Calculated properties

r2SCAN meta-GGA predicts that a Zn atom (neighbours O at 1.90, 1.94 and 2.09 Å; H at 1.70 Å; nearest metal In at 3.04 Å; 1.7 Å from the defect) at an O vacancy holding one H (charge 0; as H on metal; the missing O was bonded to 2 In and 1 Zn; nearest metals Zn at 1.8 Å, In at 2.1 Å, In at 2.3 Å, In at 3.4 Å and Zn at 3.4 Å) in amorphous mixed oxide of indium, gallium and zinc in the atomic proportions 2:1:3 (remark: a learned potential made the glass; it may ionize in a larger cell; this form is never the stable one in HSE06) has an atomic s spin population ρ_s in the PAW sphere of 0.010 electrons, a n_p↑ − n_p↓ within the atomic PAW sphere of 0.012 electrons and a spin-up minus spin-down d occupation in the atom's PAW sphere of 0.004 electrons.